SnLiRbBrCl5 in P1 by DFT-r2SCAN (remark: doubtful) → directional harmonic mean hole mass ⟨1/mh*⟩⁻¹ 3.754 m0
InGa3AlP3As2 in C222 by r2SCAN+D3(BJ) → directional harmonic mean hole mass ⟨1/mh*⟩⁻¹ 0.206 m0
LaLuW3O12 in Cc by DFT-PBEsol (remark: doubtful) → directional harmonic mean hole mass ⟨1/mh*⟩⁻¹ 5.158 m0
CdK2Cs2As2 in R-3m by mBEEF → directional harmonic mean hole mass ⟨1/mh*⟩⁻¹ 1.630 m0
Ba3Mo2O9 in R-3c by GAM → directional harmonic mean hole mass ⟨1/mh*⟩⁻¹ 7.446 m0
ordered In0.6Al0.3Ga0.1P in C2 by DFT-PBEsol (remark: doubtful: it relaxed to a cell whose proportions differ from the given one's by over 8%) → directional harmonic mean hole mass ⟨1/mh*⟩⁻¹ 0.214 m0, mixing enthalpy with respect to I-4m2 In3Ga2P5 and I-4m2 In3Al2P5 0.760 meV per atom
AgNa2Cl3 in I4/mmm by WC → directional harmonic mean hole mass ⟨1/mh*⟩⁻¹ 0.738 m0
ordered Sn0.6Ge0.4S0.4Se1.6 in Cm by r2SCAN+D3(BJ) → directional harmonic mean hole mass ⟨1/mh*⟩⁻¹ 0.495 m0
ordered AlAs0.5Sb0.5 in P3m1 by DFT-PBEsol → directional harmonic mean hole mass ⟨1/mh*⟩⁻¹ 0.242 m0, arithmetic mean of the Voigt and Reuss shear moduli 31.89 GPa, Young's modulus (Voigt–Reuss–Hill average) 81.46 GPa, C11 107.2 GPa, C12 41.05 GPa
LaK2O6At in Fm-3m by TASK (remark: doubtful) → directional harmonic mean hole mass ⟨1/mh*⟩⁻¹ 2.425 m0
PtSnTiS6 in R3, two-dimensional structure, 3 layers thick by rVV10 → directional harmonic mean hole mass ⟨1/mh*⟩⁻¹ 2.778 m0
ordered Sr0.5Ca0.5UO4 in P2/m by DFT (LDA) (remark: doubtful) → directional harmonic mean hole mass ⟨1/mh*⟩⁻¹ 2.097 m0